Calculated properties

Calculations on Pb2CaO2Cl2 (space group C2/m) with r²SCAN+rVV10 yield a 11 component of the elastic stiffness tensor in Voigt notation of 80.2 GPa, a 12 component of the elastic stiffness tensor in Voigt notation of 27.8 GPa, a 13 component of the elastic stiffness tensor in Voigt notation of 13.9 GPa, a 22 component of the elastic stiffness tensor in Voigt notation of 69.0 GPa, a 23 component of the elastic stiffness tensor in Voigt notation of 19.5 GPa and a 33 component of the elastic stiffness tensor in Voigt notation of 40.4 GPa.

Calculations on Ag4OF2 (space group C2/m) with DFT (r2SCAN) yield a 44 component of the elastic stiffness tensor in Voigt notation of 17.4 GPa, a 55 component of the elastic stiffness tensor in Voigt notation of 23.9 GPa, a 66 component of the elastic stiffness tensor in Voigt notation of 13.7 GPa, a 15 component of the elastic stiffness tensor in Voigt notation of 6.6 GPa, a 25 component of the elastic stiffness tensor in Voigt notation of 3.9 GPa and a 35 component of the elastic stiffness tensor in Voigt notation of 0.7 GPa.

Calculations on intermetallic Mg8Sn2Bi (space group C2/m) with DFT (r2SCAN) yield a 44 component of the elastic stiffness tensor in Voigt notation of 18.6 GPa, a 55 component of the elastic stiffness tensor in Voigt notation of 14.5 GPa, a 66 component of the elastic stiffness tensor in Voigt notation of 18.5 GPa, a 15 component of the elastic stiffness tensor in Voigt notation of -1.8 GPa, a 25 component of the elastic stiffness tensor in Voigt notation of -7.1 GPa and a 35 component of the elastic stiffness tensor in Voigt notation of -2.8 GPa.

Calculations on the strontium copper iridium oxide Sr3CuIrO6 (space group C2/c) with DFT (r2SCAN) yield a 46 component of the elastic stiffness tensor in Voigt notation of -0.2 GPa.

With DFT (r2SCAN), we obtain for SrBr2·H2O (space group Pnma) a 11 component of the elastic stiffness tensor in Voigt notation of 42.4 GPa, a 12 component of the elastic stiffness tensor in Voigt notation of 20.5 GPa, a 13 component of the elastic stiffness tensor in Voigt notation of 17.7 GPa, a 22 component of the elastic stiffness tensor in Voigt notation of 52.9 GPa, a 23 component of the elastic stiffness tensor in Voigt notation of 23.2 GPa and a 33 component of the elastic stiffness tensor in Voigt notation of 46.1 GPa.

Calculations on ScAg4Zn5 (space group P4/mmm) with DFT (r2SCAN) yield a 11 component of the elastic stiffness tensor in Voigt notation of 116 GPa, a 12 component of the elastic stiffness tensor in Voigt notation of 91.3 GPa, a 13 component of the elastic stiffness tensor in Voigt notation of 92.3 GPa, a 33 component of the elastic stiffness tensor in Voigt notation of 118 GPa, a 44 component of the elastic stiffness tensor in Voigt notation of 62.6 GPa and a 66 component of the elastic stiffness tensor in Voigt notation of 63.2 GPa.

With DFT (r2SCAN), we obtain for intermetallic MgFe2Pd8 (space group C2/m) a 46 component of the elastic stiffness tensor in Voigt notation of 3.8 GPa.

With DFT (r2SCAN), we obtain for the scandium zirconium phosphide Sc5ZrP6 (space group C2/m) a 44 component of the elastic stiffness tensor in Voigt notation of 89.3 GPa, a 55 component of the elastic stiffness tensor in Voigt notation of 89.0 GPa, a 66 component of the elastic stiffness tensor in Voigt notation of 75.3 GPa, a 15 component of the elastic stiffness tensor in Voigt notation of -19.6 GPa, a 25 component of the elastic stiffness tensor in Voigt notation of 19.7 GPa and a 35 component of the elastic stiffness tensor in Voigt notation of -0.1 GPa.

With DFT (r2SCAN), we obtain for intermetallic MnRh5Pd2 (space group I4/mmm) a 11 component of the elastic stiffness tensor in Voigt notation of 325 GPa, a 12 component of the elastic stiffness tensor in Voigt notation of 178 GPa, a 13 component of the elastic stiffness tensor in Voigt notation of 176 GPa, a 33 component of the elastic stiffness tensor in Voigt notation of 311 GPa, a 44 component of the elastic stiffness tensor in Voigt notation of 133 GPa and a 66 component of the elastic stiffness tensor in Voigt notation of 143 GPa.

With DFT (r2SCAN), we obtain for intermetallic ScAg2Zn2 (space group Cm) a 46 component of the elastic stiffness tensor in Voigt notation of -9.4 GPa.

With r²SCAN+U, we obtain for SrCr2O4 (space group P21/m) a 46 component of the elastic stiffness tensor in Voigt notation of -1.8 GPa.

With DFT (r2SCAN), we obtain for sodium zinc trihydroxide (NaZn(OH)3) (space group P42bc) a 11 component of the elastic stiffness tensor in Voigt notation of 81.6 GPa, a 12 component of the elastic stiffness tensor in Voigt notation of 33.5 GPa, a 13 component of the elastic stiffness tensor in Voigt notation of 28.0 GPa, a 33 component of the elastic stiffness tensor in Voigt notation of 45.1 GPa, a 44 component of the elastic stiffness tensor in Voigt notation of 21.5 GPa and a 66 component of the elastic stiffness tensor in Voigt notation of 20.5 GPa.

Calculations on the calcium ruthenium gallium carbide Ca2Ru2Ga2C (space group C2/m) with DFT (r2SCAN) yield a 11 component of the elastic stiffness tensor in Voigt notation of 151 GPa, a 12 component of the elastic stiffness tensor in Voigt notation of 34.5 GPa, a 13 component of the elastic stiffness tensor in Voigt notation of 51.0 GPa, a 22 component of the elastic stiffness tensor in Voigt notation of 110 GPa, a 23 component of the elastic stiffness tensor in Voigt notation of 73.0 GPa and a 33 component of the elastic stiffness tensor in Voigt notation of 112 GPa.

Calculations on the scandium manganese germanide Sc2MnGe2 (space group C2/m) with DFT (r2SCAN) yield a 11 component of the elastic stiffness tensor in Voigt notation of 155 GPa, a 12 component of the elastic stiffness tensor in Voigt notation of 60.8 GPa, a 13 component of the elastic stiffness tensor in Voigt notation of 47.8 GPa, a 22 component of the elastic stiffness tensor in Voigt notation of 181 GPa, a 23 component of the elastic stiffness tensor in Voigt notation of 53.5 GPa and a 33 component of the elastic stiffness tensor in Voigt notation of 190 GPa.

With DFT (r2SCAN), we obtain for the thorium phosphide ThP2 (space group Pnma) a 11 component of the elastic stiffness tensor in Voigt notation of 160 GPa, a 12 component of the elastic stiffness tensor in Voigt notation of 61.8 GPa, a 13 component of the elastic stiffness tensor in Voigt notation of 88.4 GPa, a 22 component of the elastic stiffness tensor in Voigt notation of 176 GPa, a 23 component of the elastic stiffness tensor in Voigt notation of 60.3 GPa and a 33 component of the elastic stiffness tensor in Voigt notation of 176 GPa.

Calculations on LaOSe (space group Cmce) with DFT (r2SCAN) yield a 11 component of the elastic stiffness tensor in Voigt notation of 128 GPa, a 12 component of the elastic stiffness tensor in Voigt notation of 53.8 GPa, a 13 component of the elastic stiffness tensor in Voigt notation of 53.7 GPa, a 22 component of the elastic stiffness tensor in Voigt notation of 159 GPa, a 23 component of the elastic stiffness tensor in Voigt notation of 65.8 GPa and a 33 component of the elastic stiffness tensor in Voigt notation of 161 GPa.

Calculations on AgRh2F12 (space group P-1) with r²SCAN+rVV10 yield a 11 component of the elastic stiffness tensor in Voigt notation of 36.5 GPa, a 12 component of the elastic stiffness tensor in Voigt notation of 12.0 GPa, a 13 component of the elastic stiffness tensor in Voigt notation of 18.3 GPa, a 22 component of the elastic stiffness tensor in Voigt notation of 40.4 GPa, a 23 component of the elastic stiffness tensor in Voigt notation of 20.5 GPa and a 33 component of the elastic stiffness tensor in Voigt notation of 43.4 GPa.

With r²SCAN+rVV10, we obtain for La6Ge2Te3Se (space group C2/m) a 44 component of the elastic stiffness tensor in Voigt notation of 64.2 GPa, a 55 component of the elastic stiffness tensor in Voigt notation of 28.7 GPa, a 66 component of the elastic stiffness tensor in Voigt notation of 24.0 GPa, a 15 component of the elastic stiffness tensor in Voigt notation of 18.5 GPa, a 25 component of the elastic stiffness tensor in Voigt notation of -10.5 GPa and a 35 component of the elastic stiffness tensor in Voigt notation of -8.8 GPa.

Calculations on La2SeF4 (space group P42/mnm) with DFT (r2SCAN) yield a 11 component of the elastic stiffness tensor in Voigt notation of 113 GPa, a 12 component of the elastic stiffness tensor in Voigt notation of 88.4 GPa, a 13 component of the elastic stiffness tensor in Voigt notation of 70.8 GPa, a 33 component of the elastic stiffness tensor in Voigt notation of 183 GPa, a 44 component of the elastic stiffness tensor in Voigt notation of 52.2 GPa and a 66 component of the elastic stiffness tensor in Voigt notation of 47.6 GPa.

Calculations on CdAg2GeS4 (space group Pna21) with DFT (r2SCAN) yield a 11 component of the elastic stiffness tensor in Voigt notation of 81.3 GPa, a 12 component of the elastic stiffness tensor in Voigt notation of 48.6 GPa, a 13 component of the elastic stiffness tensor in Voigt notation of 47.1 GPa, a 22 component of the elastic stiffness tensor in Voigt notation of 75.1 GPa, a 23 component of the elastic stiffness tensor in Voigt notation of 42.6 GPa and a 33 component of the elastic stiffness tensor in Voigt notation of 96.6 GPa.

With DFT (r2SCAN), we obtain for LaCu3Al2 (space group Cmmm) a 44 component of the elastic stiffness tensor in Voigt notation of 68.7 GPa, a 55 component of the elastic stiffness tensor in Voigt notation of 57.7 GPa and a 66 component of the elastic stiffness tensor in Voigt notation of 49.2 GPa.

Calculations on VB (space group I41/amd) with DFT (r2SCAN) yield a 11 component of the elastic stiffness tensor in Voigt notation of 589 GPa, a 12 component of the elastic stiffness tensor in Voigt notation of 157 GPa, a 13 component of the elastic stiffness tensor in Voigt notation of 110 GPa, a 33 component of the elastic stiffness tensor in Voigt notation of 669 GPa, a 44 component of the elastic stiffness tensor in Voigt notation of 225 GPa and a 66 component of the elastic stiffness tensor in Voigt notation of 296 GPa.

Calculations on HfZr4C5 (space group I4/mmm) with DFT (r2SCAN) yield a 11 component of the elastic stiffness tensor in Voigt notation of 467 GPa, a 12 component of the elastic stiffness tensor in Voigt notation of 124 GPa, a 13 component of the elastic stiffness tensor in Voigt notation of 109 GPa, a 33 component of the elastic stiffness tensor in Voigt notation of 483 GPa, a 44 component of the elastic stiffness tensor in Voigt notation of 169 GPa and a 66 component of the elastic stiffness tensor in Voigt notation of 187 GPa.

Calculations on titanium(IV) pyrophosphate (TiP2O7) (space group Pa-3) with DFT (r2SCAN) yield a 11 component of the elastic stiffness tensor in Voigt notation of 249 GPa, a 12 component of the elastic stiffness tensor in Voigt notation of 77.7 GPa and a 44 component of the elastic stiffness tensor in Voigt notation of 44.4 GPa.

With r²SCAN+rVV10, we obtain for C7H13NO2 (space group P-1) a 11 component of the elastic stiffness tensor in Voigt notation of 38.2 GPa, a 12 component of the elastic stiffness tensor in Voigt notation of 9.3 GPa, a 13 component of the elastic stiffness tensor in Voigt notation of 9.2 GPa, a 22 component of the elastic stiffness tensor in Voigt notation of 35.3 GPa, a 23 component of the elastic stiffness tensor in Voigt notation of 5.7 GPa and a 33 component of the elastic stiffness tensor in Voigt notation of 32.4 GPa.

Calculations on intermetallic TiTaAl (space group Pnma) with DFT (r2SCAN) yield a 44 component of the elastic stiffness tensor in Voigt notation of 90.5 GPa, a 55 component of the elastic stiffness tensor in Voigt notation of 48.1 GPa and a 66 component of the elastic stiffness tensor in Voigt notation of 83.7 GPa.

Calculations on intermetallic Y3NiIn3Sn2 (space group P-62m) with DFT (r2SCAN) yield a 11 component of the elastic stiffness tensor in Voigt notation of 111 GPa, a 12 component of the elastic stiffness tensor in Voigt notation of 54.4 GPa, a 13 component of the elastic stiffness tensor in Voigt notation of 45.0 GPa, a 33 component of the elastic stiffness tensor in Voigt notation of 127 GPa and a 44 component of the elastic stiffness tensor in Voigt notation of 51.7 GPa.

Calculations on intermetallic Hf3TaGa2 (space group Fmm2) with DFT (r2SCAN) yield a 44 component of the elastic stiffness tensor in Voigt notation of 70.3 GPa, a 55 component of the elastic stiffness tensor in Voigt notation of 105 GPa and a 66 component of the elastic stiffness tensor in Voigt notation of 107 GPa.

Calculations on the gadolinium rhenium oxide Gd2ReO5 (space group P4/n) with DFT (r2SCAN) yield a 11 component of the elastic stiffness tensor in Voigt notation of 265 GPa, a 12 component of the elastic stiffness tensor in Voigt notation of 126 GPa, a 13 component of the elastic stiffness tensor in Voigt notation of 87.7 GPa, a 33 component of the elastic stiffness tensor in Voigt notation of 197 GPa, a 44 component of the elastic stiffness tensor in Voigt notation of 66.6 GPa and a 66 component of the elastic stiffness tensor in Voigt notation of 62.8 GPa.

With DFT (r2SCAN), we obtain for intermetallic Ba3AgAu2 (space group Cmmm) a 44 component of the elastic stiffness tensor in Voigt notation of 12.7 GPa, a 55 component of the elastic stiffness tensor in Voigt notation of 12.6 GPa and a 66 component of the elastic stiffness tensor in Voigt notation of 14.7 GPa.

Calculations on the titanium molybdenum arsenide TiMo3As4 (space group Pm) with DFT (r2SCAN) yield a 11 component of the elastic stiffness tensor in Voigt notation of 233 GPa, a 12 component of the elastic stiffness tensor in Voigt notation of 103 GPa, a 13 component of the elastic stiffness tensor in Voigt notation of 145 GPa, a 22 component of the elastic stiffness tensor in Voigt notation of 214 GPa, a 23 component of the elastic stiffness tensor in Voigt notation of 110 GPa and a 33 component of the elastic stiffness tensor in Voigt notation of 289 GPa.

With DFT (r2SCAN), we obtain for Zr3Te (space group I-4) a 11 component of the elastic stiffness tensor in Voigt notation of 166 GPa, a 12 component of the elastic stiffness tensor in Voigt notation of 95.6 GPa, a 13 component of the elastic stiffness tensor in Voigt notation of 72.3 GPa, a 33 component of the elastic stiffness tensor in Voigt notation of 189 GPa, a 44 component of the elastic stiffness tensor in Voigt notation of 36.2 GPa and a 66 component of the elastic stiffness tensor in Voigt notation of 51.7 GPa.